Simulation summary

Task: estimate the MS2 result for Ba2SnTiO6 (P4/mmm, #123) (under 6 GPa).
Answer: CBM effective mass 0.69 m0

Q: What does rVV10 give for silver nitrite (Imm2, #44) (under uniaxial strain of +1.2% in the [100] direction)?
A: The CBM effective mass is 1.72 m0.